Computed values

cadmium mercury selenide CdHgSe2 (space group #8) by HSE06 => ΔHf -0.5 eV per atom
BaMg6Ag3Au (space group P-6m2) by vdW-DF3-opt1 (remark: doubtful: it includes the strain energy of another functional's geometry) => ΔHf -0.3 eV per atom
C4HfNZr7 (space group #160) by BEEF-vdW (remark: doubtful: it includes the strain energy of another functional's geometry) => ΔHf -0.9 eV per atom
silver aluminum gallium sulfide Ag4Al3GaS8 (space group #5) by PBEsol+D3 (remark: doubtful: it includes the strain energy of another functional's geometry) => ΔHf -0.8 eV per atom
copper mercury aluminum telluride CuHg2AlTe4 (space group #31) by LDA (remark: doubtful: it includes the strain energy of another functional's geometry) => ΔHf -0.2 eV per atom
SSeTe2Zn4 (space group #38) by r²SCAN (remark: doubtful: it includes the strain energy of another functional's geometry) => ΔHf -0.7 eV per atom
InGaAl4P2As4 (space group C2/m) by MACE-MPA-0 (machine-learned potential) => ΔHf -0.2 eV per atom
CoNi5 (space group P-6m2) by PET-OMat-S (machine-learned potential) => ΔHf 0.0 eV per atom